Calculations on SrPdGeN [P4/nmm] with r2SCAN yield a shear modulus of 45.7 GPa, an E-modulus of 119 GPa, a Poisson's ratio σ of 0.30, a mass per unit volume of 6.50 g/cm³, a bulk modulus under hydrostatic loading of 99.7 GPa and a universal anisotropy index A^U of 0.41.
Calculations on the 119Sn Mössbauer parameters of SnPdTm [P-62m] with r2SCAN yield a Sn Mössbauer shift δ (w.r.t. CaSnO3 or SnO2) of 1.67 mm/s, an electric quadrupole splitting at the tin nucleus of -0.78 mm/s, an electric field gradient (EFG) Vzz at tin nuclei of 8.78 ×10²¹ V/m² and an electric field gradient asymmetry η at the tin nucleus of 0.70.
Calculations on C7H8O9PbS [P-1] with r2SCAN+rVV10 yield a hole effective mass at 7° from the a axis of 2.8 m0 and a m*h (22° off [11−1]) of 23 m0.
With r2SCAN, we obtain for NiSr2B10 [Pbam] a Re εr at 633 nm wavelength of 8.1 and an imaginary part of the relative permittivity at 633 nm of 18.
Calculations on ordered Pd3Sn0.75Si0.25 [P4/mmm] with r2SCAN yield an unscreened plasma frequency of 1.85 eV, an rms electron group velocity at EF of 2.76 ×10⁵ m/s, a ρ·λ of 50.1 ×10⁻¹⁶ Ω m², a min. plasma freq. of 1.82 eV, a max. plasma freq. of 1.86 eV and a best-axis ρλ of 49.7 ×10⁻¹⁶ Ω m².
Calculations on Ir2TaAl [P4/mmm] with r2SCAN yield an unscreened plasma frequency of 6.75 eV, an rms electron group velocity at EF of 8.19 ×10⁵ m/s, a ρ·λ of 9.28 ×10⁻¹⁶ Ω m², a min. plasma freq. of 6.71 eV, a max. plasma freq. of 6.83 eV and a best-axis ρλ of 8.81 ×10⁻¹⁶ Ω m².
Calculations on V2TiSe4S2 [P3m1] with r2SCAN+rVV10 yield a net magnetization of 0.2 Bohr magnetons per atom.
Calculations on InPt8Ba3 [R3m] with r2SCAN yield an average QTAIM atomic volume of Ba of 21.2 Å³, an average QTAIM atomic volume of Pt of 20.4 Å³ and an average QTAIM atomic volume of In of 19.2 Å³.
Calculations on VTa9O25 [I-4] with r2SCAN yield a shear modulus of 82.8 GPa, an E-modulus of 216 GPa, a Poisson's ratio σ of 0.31, a mass per unit volume of 7.29 g/cm³, a bulk modulus under hydrostatic loading of 185 GPa and a universal anisotropy index A^U of 1.4.
Calculations on YPdGe2 [R-3m] with r2SCAN yield a Ge 4p electron count per atom (filled states) of 2.8 and a Ge 4p-band center vs. EF (occupied states) of -3.45 eV.
Calculations on Ba2Sr8Ir [C2/m] with r2SCAN yield a volume dependence of the magnetic moment, ∂ln m/∂ln V of 0.06 and a bulk modulus under hydrostatic loading of 10.4 GPa.
Calculations on CaBi3 [P-1] with r2SCAN+rVV10 yield a ΔEf of -0.4 eV/atom.